First-principles data

Zr monomer on Cu(100) | r2SCAN+rVV10 | energy change on exchange with a surface atom: -0.964 eV
Rh monomer on Ag(100) | r2SCAN+rVV10 | energy change on exchange with a surface atom: -0.841 eV
Os monomer on Au(100) | r2SCAN+rVV10 (remark: the adatom is metastable, as it's lower once it enters or rearranges the surface) | energy change on exchange with a surface atom: -0.538 eV